- Y₆SiP₂Te₃ (C2/m, monoclinic): r2SCAN+rVV10 ρ × λ (worst axis) 43.6 ×10⁻¹⁶ Ω m²
- Pt₂FeGa (P4/mmm, tetragonal): r2SCAN ρ × λ (worst axis) 18.1 ×10⁻¹⁶ Ω m²
- Sc₂In₃Al (Cmmm, orthorhombic): r2SCAN ρ × λ (worst axis) 20.8 ×10⁻¹⁶ Ω m²
- LaCeNi₂Ge₄ (Amm2, orthorhombic): r2SCAN ρ × λ (worst axis) 27.7 ×10⁻¹⁶ Ω m²